{"formula": "Fe2CoMn", "sg": "P4/mmm, no. 123", "xc": "PBEsol", "energy of formation [eV/atom]": 0.06}
{"formula": "NiCoAl5", "sg": "R3m, no. 160", "xc": "PET-OMat-S (machine-learned potential)", "shear modulus (Hill average) [GPa]": 33.82, "Young's modulus (Hill average) [GPa]": 91.83, "elastic constant C11 [GPa]": 160.6, "elastic constant C12 [GPa]": 82.63, "elastic constant C13 [GPa]": 81.30, "elastic constant C33 [GPa]": 155.2}
{"formula": "TiNiGe half-Heusler", "xc": "PBEsol", "energy of formation [eV/atom]": -0.75}
{"formula": "MnNiP", "sg": "P-62m", "case": "-0.8% biaxial strain in the (0001) plane", "xc": "PBE", "strain normal to the (0001) plane [%]": 0.820}